DFT results

| crystal | method | smallest bond length between Br of the adsorbate and Nb of the surface [Å] | C-H bond length of the adsorbed species [Å] | C-Si bond length of the adsorbed species [Å] | r<sub>max</sub>(Si–Br), adsorbate-internal bonds [Å] |
|---|---|---|---|---|---|
| SiBr<sub>3</sub>CH<sub>3</sub> surface species on a NbSi<sub>2</sub>(10-12) slab with silicon termination | rev-vdW-DF2 | 3.09 | 1.10 | 1.85 | 2.27 |